Compound; System; Method; DOS near E_F (about ±0.2 eV) [states/eV per atom]; Electron spin polarization in an energy window around E_F [%]; max. atomic spin moment m_s [Bohr magnetons]
ThPd2Si2; (100) surface slab, ≈10 Å thick, Pd → Mn substitution at the outermost Pd sites; LDA; 0.803; -23.13; 2.535